wurtzite SiGe, ε_biax = +1.6% in the (10-10) plane / PBE / volume 23 Å³/atom